{"formula": "Ca3Cd2As2Se2", "sg": "#58", "xc": "DD-RSH-CAM with spin-orbit coupling", "calculated E_g [eV]": 1.69}
{"formula": "YAgScGaO5", "sg": "P31m", "xc": "an optimally tuned hybrid with spin-orbit coupling", "calculated E_g [eV]": 4.36}
{"formula": "K16CoMo7O32", "sg": "#6", "xc": "r2SCAN+U", "calculated E_g [eV]": 0.69}
{"formula": "Y6Si3N10", "sg": "#167", "xc": "DFT-HSE06", "calculated E_g [eV]": 2.70}
{"formula": "Si3O6S", "sg": "#1", "xc": "DFT-HSE06", "calculated E_g [eV]": 3.45}
{"formula": "kesterite CZSiS", "sg": "#82", "xc": "DFT-HSE06", "calculated E_g [eV]": 2.98, "lab value": "Cu2ZnSiS4 (β): band gap 3.2 eV (approximate value)"}
{"formula": "ThTiN2", "sg": "Pmmn", "xc": "DFT-r2SCAN", "calculated E_g [eV]": 0.00}
{"formula": "ScIr3Sn2", "sg": "#187", "xc": "DFT-r2SCAN", "calculated E_g [eV]": 0.00}